First-principles data

t-ZrO2 (space group P42/nmc) with 6.25% Ge placed in adjacent cation planes in turn, the planes perpendicular to c of the polar phase, no external stress, supercell composition Zr30Ge2O64 | DFT (r2SCAN) (remark: the same calculation in r2SCAN+rVV10 missed its lab check) | ⟨ε^S⟩, static relative permittivity: 43.2 | lowest principal low-frequency permittivity at constant strain, electronic plus ionic: 19.2 | middle eigenvalue of the static dielectric tensor at fixed strain: 52.1 | maximum principal value of the clamped static dielectric tensor (constant strain): 58.2
an O vacancy near the interface of Hf0.5Zr0.5O2/SiO2 on Si(001), 0.1 Å into the amorphous Hf0.5Zr0.5O2 from interface 3, the second interface of SiO2 with Hf0.5Zr0.5O2, at a site bonded to 1 Si + 1 Zr | hybrid DFT (HSE06) (remark: one site in one model; a metastable level; a lower structure may be missing; this method missed its lab check) | thermodynamic transition level ε(+2/+1) relative to the Si valence band maximum: 0.63 eV | EC − Et (+2/+1, Si): 0.50 eV | (+2/+1) charge transition level above the a-Hf0.5Zr0.5O2 VBM: 3.91 eV | trap depth below the conduction band of amorphous Hf0.5Zr0.5O2, +2/+1 transition: 1.39 eV | (+2/+1) charge transition level above the a-SiO2 VBM: 4.49 eV | trap depth below the conduction band of amorphous SiO2, +2/+1 transition: 2.98 eV
a-SiO2-coated MoS2 monolayer, Si atom (bonded to 4 O at 1.61 to 1.63 Å; 7.3 Å into the amorphous SiO2 from the interface) in a stack | HSE06 on HSE06+D3(BJ) geometries (remark: one small model of the interface) | ground-state Si partial charge from intrinsic atomic orbitals: 1.84 e
rutile (TiO2), Cr substituting for Ti | DD-RSH-CAM (remark: a charge may not be stable; this method missed its lab check) | highest stable charge state: 2 e